Cu7La10O22 (Cmmm)
functional: r²SCAN+U+rVV10
V/N: 14 Å³/atom